Computed values

DFT (PBE) run on Fe3CoNi8 (space group Pmmm) (remark: doubtful: it includes the strain energy of another functional's geometry) finished: formation enthalpy = -0.06 eV/atom